First-principles data

- Si$_{3}$N$_{4}$, N knock-on, β-Si$_{3}$N$_{4}$ structure, PKA off the threefold axes with 3 Si neighbors, 182-atom supercell, 0 K, recoil direction ~3° from [10$\bar{1}$0] and 74° from the direction to a bonded neighbor, impact parameter 0.2 Å with the N atom 4.2 Å ahead, single trajectory, PKA energy 20.6 eV: r²SCAN (remark: not checked against measurements) potential energy over the perfect crystal's (at the trajectory's highest frame) 17.35 eV